Simulation summary

crystal & case & method & remark & lattice thermal conductivity κ$_{lat}$ in the [100] direction at 300 K [W/(m K)] & b-axis lattice thermal conductivity κ$_{lat}$ at 300 K [W/(m K)] & κ$_{lat}$ normal to the ab plane at 300 K [W/(m K)] \\
\hline
baddeleyite-type HfO$_{2}$ & interstitial lithium (Li$_\text{i}$), 1 × 10²⁰ defects per cm³ in the +1 charge state, phonon-carrier scattering not included, axes chosen so that a < b < c & HSE06 (partly with r2SCAN force constants) + T-matrix and Boltzmann transport & the same calculation in r2SCAN missed its lab check on dopants that give free carriers; the defect's scattering is probably a little low; the host's anharmonic force constants fit less well than usual; rough, as an atom is too loosely held to be harmonic & 12.3 & 12.8 & 10.4 \\